DFT results

## amorphous HfO2 with 6.7 F atoms/nm², surface Hf atom (bonded to 3 O and 4 F, and to Cl of the adsorbate; 2.7 Å below the adsorbate-free surface's top heavy atom) beside intact adsorbed HCl, coverage 0.84 × 10¹⁴ cm⁻²
r²SCAN on r²SCAN+rVV10 geometries results
remark: one small patch, and a learned potential made the glass; the surface is metastable, as it has a lower form; at best metastable, as a reacted form is lower
atoms-in-molecules (AIM) charge on Hf in the ground state: 2.69 e
net Bader charge of the core-ionized hafnium atom, core-hole charge included: 2.85 e

## single Ar atom inserted into amorphous Ta2N, no ZPVE, mean of per-cell values
DFT-r2SCAN results
remark: not checked against measurements; the glass itself settled at a site, which makes this unsure; a most stable site has a host atom moved to another place, and a lower one may have been missed; a site's energy may be too low, if the glass itself settled; a learned potential made the glass
solution energy at the most stable site per atom, relative to Ar gas: 3.44 eV

## bare α-Al2O3(0001), one impact of a neutral 50 eV Ar atom, incident along the normal, aimed at a point 0.1 Å from the highest Al atom, on a line that passes 0.10 Å from Al at the top and 1.61 Å from O 0.1 Å below the top, slab at 0 K, depths below the host's highest atom, negative above it
r²SCAN molecular dynamics results
remark: one trajectory, not a mean
projectile kinetic energy at 0.8 fs: 50.03 eV
projectile kinetic energy at 5 fs: 50.08 eV
projectile kinetic energy at 9.2 fs: 50.08 eV
projectile kinetic energy at 13.4 fs: 48.48 eV
projectile kinetic energy at 18.5 fs: 21.78 eV
projectile kinetic energy at 19.4 fs: 13.84 eV

## SiC [P63mc], (01-12) surface, 4H polytype, 16.5 Å slab, relaxed in the 1×1 cell, a cut that shares one atomic plane's atoms between the two sides, with C outermost on both sides, on one of the slab's two faces, for the Si atom 1.05 Å below the outermost atom
DFT-r2SCAN results
remark: may depend on the slab's thickness
outward displacement from the ideal bulk position: 0.01 Å
in-plane shift Δr∥ from the bulk lattice site: 0.17 Å
q_Bader: 2.70 e
nearest Si–C separation: 1.858 Å
local magnetic moment: 0.00 μ_B

## the reaction AlH(CH3)2Cl* → AlH(CH3)2* + Cl* on Al-terminated NiAl(100)
harmonic transition-state theory on RPBE//rev-vdW-DF2 results
log10(k_rev/s⁻¹) at 300 °C, per site at unit coverages: 7.2

## amorphous La2Si2O7 with one added Ni atom, charge state +3, averaged over the lowest-energy site in each cell
DFT-r2SCAN results
remark: a learned potential made the glass
electrons lost by Ni according to Bader charge analysis: 1.38 e
total magnetization: 1 μ_B

## perovskite-phase CaTiO3 with Sr occupying 2 of the Ca sites and Hf occupying 2 of the Ti sites in 8 formula units, single special quasirandom structure, fully relaxed (zero stress), SG Cc
r²SCAN+rVV10 results
remark: not checked against measurements
average Hf–ligand bond length: 2.055 Å
shortest Hf bond length: 2.014 Å
effective coordination number of Hf: 6
greatest distance of any Hf atom from its ideal site: 0.07 Å
greatest distance of any O atom from its ideal site: 0.56 Å

## O-doped SiGe (F-43m, 6.25% of Ge sites substituted, 1.5×10²¹ cm⁻³), ordered alloy, periodic array of neutral dopants, at the undoped r2SCAN lattice, site symmetry mm2, no spin-orbit coupling
DFT-r2SCAN results
remark: not checked against measurements; the host is distorted throughout the cell; its carriers are neither clearly free nor bound
conduction valley offset ΔEL from the band edge (undoped host): 0.421 eV